Computed values

LiAlSiO4·H2O (Pna2_1, #33), (100) facet, outermost layer O, subsurface H2O by r2SCAN => surface energy 0.5 J/m2
YMgZn intermetallic (P-62m, #189), (10-10) facet, outermost layer Y, subsurface Zn by r2SCAN => surface energy 1.3 J/m2
GdRu2P2 (gadolinium ruthenium phosphide) (I4/mmm, #139), (101) facet, outermost layer P, subsurface Ru by r2SCAN => surface energy 1.7 J/m2
Zr2Ni7 intermetallic (C2/m, #12), (001) facet, outermost layer 2 Ni, subsurface Zr by r2SCAN => surface energy 2.4 J/m2
double perovskite Ba2NiWO6, (110) facet, outermost layer 2 O, subsurface Ba2NiWO2 by r2SCAN+U => surface energy 1.1 J/m2
Cu3AsSe2S2 (C2, #5), (101) facet, outermost layer Cu3AsSe2S2, subsurface Cu3AsSe2S2 by r2SCAN => surface energy 0.3 J/m2
Y3MgZn4 intermetallic (R-3m, #166), (01-18) facet, outermost layer Y, subsurface YMgZn4 by r2SCAN => surface energy 1.1 J/m2
V2Pd3 intermetallic (I4/mmm, #139), (001) facet, outermost layer Pd, subsurface V by r2SCAN => surface energy 1.3 J/m2